{"compound": "Ir8Pd3Hg3ZnGa3Al6", "space_group": "Pmm2", "method": "r²SCAN", "enthalpy of formation [eV/atom]": -0.70}